Calculated properties

HfTaMoC3 (P-3m1), at 15 GPa by r2SCAN => lattice constant a 3.131 angstrom, unit cell dimension c 15.26 angstrom, volumetric mass density 12.60 g/cc, average nearest-neighbor distance 2.193 angstrom, shortest C–neighbor distance in the first coordination shell 2.148 angstrom, longest C bond length in the first coordination shell 2.273 angstrom
TaNbN2 (Pm), -1% uniaxial strain along [100] by r2SCAN => lattice constant a 5.168 angstrom, lattice constant b 2.916 angstrom, unit cell dimension c 9.075 angstrom, volumetric mass density 10.99 g/cc, average nearest-neighbor distance 2.074 angstrom, shortest Nb–neighbor distance in the first coordination shell 2.166 angstrom
Te3MoO12 (R-3, rhombohedral), biaxially strained by +1% in the (0001) plane by PBE => lattice constant a 10.59 angstrom, unit cell dimension c 6.380 angstrom, volumetric mass density 5.390 g/cc, average nearest-neighbor distance 1.928 angstrom, shortest Mo–neighbor distance in the first coordination shell 1.910 angstrom, longest Mo bond length in the first coordination shell 1.910 angstrom
Cr3Si (Pm-3n) by PBE => lattice constant a 4.519 angstrom, volumetric mass density 6.626 g/cc, average nearest-neighbor distance 2.326 angstrom, shortest Si–neighbor distance in the first coordination shell 2.526 angstrom, longest Si bond length in the first coordination shell 2.526 angstrom [measured: a = 4.555 Å (A15), density = 6.54 g/cm³]
CrTiCN (Cm, monoclinic), biaxially strained by -1.5% in the (001) plane by PBEsol => lattice constant a 4.986 angstrom, lattice constant b 2.947 angstrom, unit cell dimension c 5.074 angstrom, volumetric mass density 5.949 g/cc, average nearest-neighbor distance 2.035 angstrom, shortest N–neighbor distance in the first coordination shell 2.066 angstrom
intermetallic Ti4NiCu3Al4 (Pm, monoclinic), biaxially strained by +1.5% in the (001) plane by PBE => lattice constant a 5.049 angstrom, lattice constant b 8.188 angstrom, unit cell dimension c 4.962 angstrom, volumetric mass density 5.085 g/cc, average nearest-neighbor distance 2.567 angstrom, shortest Cu–neighbor distance in the first coordination shell 2.412 angstrom
TiMoC2 (titanium molybdenum carbide) (R-3m, rhombohedral) by PBE => lattice constant a 3.058 angstrom, unit cell dimension c 15.14 angstrom, volumetric mass density 6.819 g/cc, average nearest-neighbor distance 2.166 angstrom
HfSn3S8 (hafnium tin sulfide) (P-4m2, tetragonal), under an applied pressure of 4.5 GPa by r²SCAN+D3(BJ) => lattice constant a 4.219 angstrom, unit cell dimension c 14.04 angstrom, volumetric mass density 5.256 g/cc, average nearest-neighbor distance 2.449 angstrom, shortest Hf–neighbor distance in the first coordination shell 2.416 angstrom, longest Hf bond length in the first coordination shell 2.416 angstrom
intermetallic Ti2RuAl3 (I-4m2, tetragonal), biaxially strained by +2.4% in the (001) plane by PBEsol => lattice constant a 4.121 angstrom, unit cell dimension c 22.07 angstrom, volumetric mass density 4.923 g/cc, average nearest-neighbor distance 2.665 angstrom, shortest Al–neighbor distance in the first coordination shell 2.566 angstrom, longest Al bond length in the first coordination shell 2.924 angstrom
ordered In0.5Al0.5N (P3m1, trigonal) by PBEsol => lattice constant a 3.315 angstrom, unit cell dimension c 10.85 angstrom, volumetric mass density 5.460 g/cc, average nearest-neighbor distance 1.972 angstrom
intermetallic TbFe6Ga6 (Immm, orthorhombic) by PBE => lattice constant a 5.030 angstrom, lattice constant b 8.518 angstrom, unit cell dimension c 8.661 angstrom
HfSnC2O8 (I-4m2), at 1.5 GPa by PBEsol => lattice constant a 6.411 angstrom, unit cell dimension c 5.386 angstrom, volumetric mass density 6.739 g/cc, average nearest-neighbor distance 1.518 angstrom, mean distance d_avg of the 8 nearest atoms from the Sn site 2.147 angstrom